First-principles data

rhombohedral barium titanium oxide [#160], Y$_{Ti}$
functional: r2SCAN meta-GGA
closest yttrium–oxygen distance, charge state +1: 2.16 Å
Δr(Y) from the lattice site, q = +1: 0.15 Å
closest yttrium–oxygen distance, charge state -1: 2.18 Å
Δr(Y) from the lattice site, q = -1: 0.11 Å